DFT results

Q: What does r²SCAN give for trigonal Cd₂Hg₄S₃Se₃ (#156)?
A: The average volume per atom is 27.7 A^3/atom.